HSE06 ΔSCF run on a-ZrO₂ on a-Al₂O₃, Zr atom (bonded to 6 O at 1.94 to 2.49 Å; 2.6 Å from the defect's centre; 0.5 Å into the amorphous ZrO2 from the interface) at an O vacancy (charge +2; 2.0 Å into the amorphous Al2O3 from the interface) in a stack (remark: atoms' shifts narrowly missed their lab check; one small model of the interface; includes a wider rearrangement of the stack) finished: core-level Zr 3d binding-energy shift (relative to the mean line inside the amorphous ZrO2 without the defect) = 0.42 eV